Task: estimate the PET-OMat-S+D3(BJ) (machine-learned potential) result for a sheet of SnGeBi4Te8 [Cm] (thickness 1 layer).
Answer: formation enthalpy -0.14 eV/atom

Task: estimate the PBE+D3(BJ) result for a sheet of 1T-hafnium(IV) selenide [P-3m1] (thickness of 4 layers).
Answer: electron band mass 0.33 m₀